DFT results

Formula & Case & Functional & Remark & Position of the +1/0 charge transition level relative to the valence-band maximum of 4H-SiC [eV] & Position of the 0/-1 charge transition level relative to the valence-band maximum of 4H-SiC [eV] \\
\hline
an O vacancy with added Cl near the interface of nitrided SiO2 on the polar faces of 4H-SiC & 0.9 Å into the amorphous SiO2 from interface 1, the Si face, (0001), of 4H-SiC against nitrided SiO2 & HISS & one site in one model; the same calculation in HSE06 missed its lab check & 3.04 & 3.67 \\